Calculated properties

Formula; Space group; System; Method; Drude plasma energy at the r2SCAN level, with any correction for the spin-orbit interaction [eV]
TaNbC2; P63/mmc; spin-orbit: if heavy; the bands' velocities (r2SCAN, with PBEsol's spin-orbit correction); 2.72
Mg2HfN2; R-3m; spin-orbit: if heavy; the bands' velocities (r2SCAN, with PBEsol's spin-orbit correction); 3.57
TaHfSi₂AsSe; P4mm; spin-orbit: if heavy; the bands' velocities (r2SCAN, with PBEsol's spin-orbit correction); 2.25
Hf₂CN; R-3m; spin-orbit: if heavy; the bands' velocities (r2SCAN, with PBEsol's spin-orbit correction); 6.93
W₄SrC₄; I4/m; spin-orbit: if heavy; the bands' velocities (r2SCAN, with PBEsol's spin-orbit correction); 2.92
TiW2Tc; Pmma; spin-orbit: if heavy; the bands' velocities (r2SCAN, with PBEsol's spin-orbit correction); 5.59
BiTh3Te2; P4/mmm; spin-orbit: if heavy; the bands' velocities (r2SCAN, with PBEsol's spin-orbit correction); 3.53
Zn₂Pt₃Te; I4/mmm; spin-orbit: if heavy; the bands' velocities (r2SCAN, with PBEsol's spin-orbit correction); 3.05
Ta2GaC MAX phase; P63/mmc; spin-orbit: if heavy; the bands' velocities (r2SCAN, with PBEsol's spin-orbit correction); 4.86
TaHf₂Sc₃B₁₂; P6/mmm; spin-orbit: if heavy; the bands' velocities (r2SCAN, with PBEsol's spin-orbit correction); 4.52
ordered Hf₀.₅Ti₀.₅Os; Fm-3m; spin-orbit: if heavy; the bands' velocities (r2SCAN, with PBEsol's spin-orbit correction); 2.89
Sn₂InPtIr₂; Amm2; spin-orbit: if heavy; the bands' velocities (r2SCAN, with PBEsol's spin-orbit correction); 5.34
VTaN; P4/nmm; spin-orbit: if heavy; the bands' velocities (r2SCAN, with PBEsol's spin-orbit correction); 5.05
Pt5Te6; R-3m; spin-orbit: if heavy; the bands' velocities (r2SCAN, with PBEsol's spin-orbit correction); 3.82
Pt₃TeSe₂; P-3m1; spin-orbit: if heavy; the bands' velocities (r2SCAN, with PBEsol's spin-orbit correction); 4.77